DFT results

r2SCAN+rVV10 gives Ba4Ge2Te3 [F-43m] a shear modulus of 12 GPa and a Young's modulus of 30 GPa.